DFT results

B$_{4}$P$_{2}$NSb [P3m1] by rSCAN (remark: doubtful: it includes the strain energy of another functional's geometry) -> formation energy 0.2 eV per atom
Ni3Pt4Cu [P4/mmm] by DFT-HSE06 (remark: doubtful) -> formation energy -0.3 eV per atom
AgAu$_{3}$Bi$_{4}$O$_{8}$ [R$\bar{3}$m] by r²SCAN+D3(BJ) (remark: doubtful: it includes the strain energy of another functional's geometry) -> formation energy -0.8 eV per atom
CdGa$_{2}$HfO$_{6}$ [P$\bar{6}$m2] by DFT-r2SCAN -> formation energy -1.9 eV per atom
SrCu$_{2}$SiSe$_{4}$ [I222] by MS2 (remark: doubtful: it includes the strain energy of another functional's geometry) -> formation energy -0.7 eV per atom
BaNbB$_{4}$ [P6/mmm] by TM -> formation energy -0.4 eV per atom
Rb2CdPbTe4 [I-42m] by DFT-r2SCAN -> formation energy -0.7 eV per atom
Ba$_{2}$SiGeTe$_{6}$ [P$\bar{1}$], ordered, space group P$\bar{1}$, 0% unlike pairs by DFT-PBEsol -> formation energy -0.7 eV per atom
VNi2Si3 [I-42d] by DFT-PBEsol -> formation energy -0.4 eV per atom
SnZnSSe [P2/m] by DFT-r2SCAN -> formation energy -0.4 eV per atom
Cs$_{2}$CdGeTe$_{4}$ [I$\bar{4}$2m] by SCAN (remark: doubtful: it includes the strain energy of another functional's geometry) -> formation energy -0.7 eV per atom
Sc4NO3 [Pm-3m] by DFT-PBEsol -> formation energy -2.9 eV per atom